DFT results

When a (10-10)-oriented surface of Ni2AuIn [P6mm] (5.8-Å-thick slab) is calculated with HSE06, the vacuum work function is 4.3 eV.
We ran r2SCAN+SOC on the V(Ba)⁰ defect (next to 6 Au and 6 P) in Ba3Au2Zn2P4 [P-3m1] (33-atom cell, μ_i = μ_i(pure element)) (remark: doubtful: it includes the strain energy of another functional's geometry) and found that its defect formation enthalpy ΔH_f is 3.6 eV.
We ran HISS on iodine-site titanium (site 2 of 2) in a sheet of I4 In1 Li1 O12 (substitution level 1/8) and found that its calculated occupied-unoccupied gap is 4.052 eV, its total magnetic moment per cell is 1 μ_B and its largest local spin magnetic moment μ_spin is 0.832 μ_B.
When TiW8 [I4/mmm] is calculated with r2SCAN, the N(E) within ~0.2 eV of E_F is 0.320 states/eV per atom.
When Nb3WMo2 [Imma] is calculated with r2SCAN+SOC (remark: doubtful: it includes the strain energy of another functional's geometry), the heat of formation is -0.1 eV per atom.
We ran WC on the Cu(Zn)⁰ defect (next to 10 Cu and 4 Zn) in Cu4Zn3 [I4/mmm] (35-atom simulation cell) and found that its N(E) within ~0.4 eV of E_F is 0.279 states/eV per atom.
When the Bi(Ge) defect in La3Al4Ge2 [C2/m] (1 out of 6) is calculated with r2SCAN+SOC, the substitution energy E_sub is 1.0 eV.
When a (0001)-oriented surface of NiCu2 [P-3m1] (12.2-Å-thick slab) is calculated with HSE12s, the calculated electronic band gap is 0.0 eV.
We ran r2SCAN on a (11-20)-oriented surface of delafossite SmCuO2 (3.6-Å-thick slab) and found that its calculated electronic band gap is 0.7 eV.
When PdGa [P213] is calculated with r2SCAN, the N(E) within ~0.2 eV of E_F is 0.260 states/eV per atom.
When CsLiHgF6 [P312] is calculated with r2SCAN, the average volume per atom is 19 A^3/atom.
We ran r2SCAN on the V(In)⁰ defect (6-fold site) in In3Au3PdSn2 [P3m1] (36-atom simulation cell) and found that its N(E) within ~0.4 eV of E_F is 0.358 states/eV per atom.